Simulation summary

Q: What does PET-OMAD-S (machine-learned potential) give for RhPtCu₂ (R3m, #160)?
A: The volume is 13.0 Å³ per atom.